Relaxed structures from a DFT study of the reaction Ni(iPr-amd)2* → Ni(iPr-amd)* + iPr-amd* on Ni/Si-terminated NiSi(111) precovered with 3.9 Cl per nm²

They can include metastable forms and reference structures, such as a clean host or a free molecule. Learned potentials proposed many of the starting structures, and made any amorphous part.

A slab (Cl6Ni56Si64), relaxed in rev-vdW-DF2 with the first 68 atoms held:
126
Lattice="12.7812 0 0 -2.3901 12.0786 0 0 0 27.5" pbc="T T F"
Si 12.391 1.375 6
Si 5.402 4.395 6
Si 11.195 7.415 6
Si 4.207 10.434 6
Ni 7.761 0.351 6.214
Ni 0.773 3.371 6.214
Ni 6.566 6.391 6.214
Ni -0.422 9.41 6.214
Si 2.795 2.331 6.349
Si 8.588 5.351 6.349
Si 1.6 8.37 6.349
Si 7.393 11.39 6.349
Si 8.068 2.721 6.425
Si 1.08 5.741 6.425
Si 6.873 8.76 6.425
Si -0.115 11.78 6.425
Ni 10.09 1.681 6.56
Ni 3.102 4.701 6.56
Ni 8.895 7.721 6.56
Ni 1.907 10.74 6.56
Si 5.46 0.657 6.774
Si 11.253 3.677 6.774
Si 4.265 6.697 6.774
Si 10.058 9.716 6.774
Ni 4.741 2.824 7.511
Ni 10.534 5.844 7.511
Ni 3.546 8.863 7.511
Ni 9.339 11.883 7.511
Ni 1.213 1.257 7.78
Ni 7.007 4.277 7.78
Ni 0.018 7.296 7.78
Ni 5.811 10.316 7.78
Si 7.483 0.404 8.517
Si 0.494 3.424 8.517
Si 6.288 6.443 8.517
Si -0.701 9.463 8.517
Ni 8.646 2.4 8.731
Ni 1.658 5.42 8.731
Ni 7.451 8.439 8.731
Ni 0.463 11.459 8.731
Si 10.668 1.36 8.866
Si 3.16 1.75 8.942
Si 3.68 4.379 8.866
Si 8.953 4.77 8.942
Si 9.473 7.399 8.866
Si 1.965 7.789 8.942
Si 2.485 10.419 8.866
Si 7.758 10.809 8.942
Ni 5.182 0.71 9.077
Ni 10.975 3.73 9.077
Ni 3.987 6.749 9.077
Ni 9.78 9.769 9.077
Si 6.345 2.706 9.291
Si -0.643 5.725 9.291
Si 5.15 8.745 9.291
Si -1.838 11.765 9.291
Ni -0.167 1.853 10.028
Ni 5.627 4.873 10.028
Ni -1.362 7.892 10.028
Ni 4.432 10.912 10.028
Ni 9.087 0.286 10.296
Ni 2.099 3.305 10.296
Ni 7.892 6.325 10.296
Ni 0.903 9.345 10.296
Si 8.368 2.453 11.033
Si 1.38 5.472 11.033
Si 7.173 8.492 11.033
Si 0.185 11.512 11.033
Ni 9.541 4.433 11.17
Ni 8.329 10.511 11.247
Ni 3.744 1.453 11.26
Ni 2.525 7.493 11.276
Si 5.772 0.399 11.416
Si 11.027 0.801 11.435
Si 11.55 3.387 11.426
Si 4.049 3.806 11.424
Si 4.55 6.413 11.407
Si 10.358 9.434 11.411
Si 2.838 9.87 11.431
Si 9.828 6.806 11.491
Ni 6.09 2.76 11.575
Ni -0.948 5.737 11.552
Ni 4.854 8.774 11.562
Ni -2.118 11.798 11.569
Si 1.451 1.718 11.759
Si 7.267 4.75 11.82
Si 0.224 7.756 11.774
Si 6.031 10.78 11.76
Ni 6.504 6.928 12.56
Ni -0.49 9.971 12.589
Ni 0.633 3.908 12.735
Ni 7.612 0.913 12.778
Ni 2.939 5.347 12.819
Ni 8.749 8.379 12.829
Ni 1.79 11.422 12.842
Ni 9.94 2.347 12.854
Si 9.362 4.473 13.516
Ni 11.512 0.41 13.615
Si 3.413 1.37 13.649
Ni 4.502 3.484 13.629
Ni 3.314 9.458 13.619
Si 7.985 10.412 13.626
Ni 10.39 6.549 13.738
Si 2.172 7.399 13.656
Ni 1.068 1.581 13.928
Si -0.33 5.603 13.856
Si 5.239 8.364 13.934
Ni 5.649 10.617 13.918
Si 6.39 2.394 13.964
Ni 6.868 4.765 14.035
Si 4.852 5.868 13.99
Ni -0.133 7.801 13.965
Si 10.665 8.926 14.009
Si -1.734 11.413 13.958
Si 11.835 2.68 14.114
Si 8.166 6.63 14.232
Si 1.148 9.714 14.247
Si 3.643 11.738 14.159
Si 9.341 0.537 14.264
Si 2.322 3.581 14.273
Cl 7.218 3.326 15.819
Cl 11.553 3.3 16.113
Cl 5.756 0.081 16.213
Cl 9.228 0.62 16.338
Cl 2.213 4.001 16.31
Cl 0.705 9.96 16.276
